Compound & Theory & Remark & Stacking fault energy [J/m²] \\
\hline
the intrinsic stacking fault on (1 1 1) with displacement vector 1/6[1 1 -2] in fcc Ir & PBEsol & not checked against measurements & 0.391 \\
extrinsic stacking fault on (1 1 1) with displacement vector 1/6[1 1 -2] on each of two planes in fcc Cu & r2SCAN & not checked against measurements & 0.053 \\
extrinsic stacking fault on (1 1 1) with displacement vector 1/6[1 1 -2] on each of two planes in fcc Rh & r2SCAN & not checked against measurements & 0.237 \\